DFT results

| Crystal | Symmetry | System | Theory | Remark | Nearest-neighbor distance of Zr on the site nearest the fault plane [Å] | Shortest interatomic distance to Zr at a site far from the fault [Å] |
|---|---|---|---|---|---|---|
| Ti | P63/mmc | Zr on Ti's site at the top of the slip by 1/3[-12-10] on (10-10) | r2SCAN | this method probably overstates the magnetism | 2.729 | 2.929 |